Calculated properties

triclinic As2OS2 (P-1) was studied in r²SCAN+rVV10, where its elastic tensor component C44 equals 30.1 GPa, its elastic tensor component C55 equals 10.3 GPa, its elastic tensor component C66 equals 13.6 GPa, its elastic tensor component C14 equals -3.8 GPa, its elastic tensor component C15 equals 1.5 GPa and its elastic tensor component C16 equals 1.5 GPa.